First-principles data

r²SCAN predicts that As-for-Si substitution at the (101) twin interface in MnP-type NiSi (lowest-energy site, one solute atom per 1.01 nm²) has a distance from the As solute to the nearest Ni atom of 2.28 Å, a distance from the As solute to the nearest Si atom of 2.77 Å, a Bader charge of the As solute of -0.08 e and a volume of the Voronoi polyhedron around the As solute of 14.1 Å3.